Calculated properties

La2CoCuC (P4/mmm), Pt substituting for Cu, 1 in 6 by HSE06 hybrid DFT -> substitution energy -1.9 eV
antifluorite Mg2Ge, Zr dopant on a Mg site (Zr_Mg), substitution level 1/16 by HSE06 hybrid DFT (remark: doubtful: it includes the strain energy of another functional's geometry) -> substitution energy 0.7 eV
β-Mg2Si, Pd dopant on a Mg site (Pd_Mg), substitution level 1/32 by r2SCAN meta-GGA -> substitution energy 0.6 eV
Cu3Sn (P63/mmc), Hf dopant on a Cu site (Hf_Cu), substitution level 1/18 by WC (remark: doubtful: it includes the strain energy of another functional's geometry) -> substitution energy 0.3 eV
Ti4CoCu3 (P4mm), Mo dopant on a Ti site (Mo_Ti) (site 1 of 3), substitution level 1/16 by DFT (PBEsol) -> substitution energy 0.2 eV
In5Ga3P5Sb3 (P1), Ru substituting for Ga (site 2 of 3), 1 in 6 by HSE06 hybrid DFT (remark: doubtful: it includes the strain energy of another functional's geometry) -> substitution energy 1.7 eV
La2InGa (P4/mmm), Zn dopant on a Ga site (Zn_Ga), substitution level 1/8 by r2SCAN meta-GGA -> substitution energy 0.5 eV
IrPS3Se (P-1), Sb dopant on a Se site (Sb_Se), substitution level 1/6 by rVV10 -> substitution energy 0.9 eV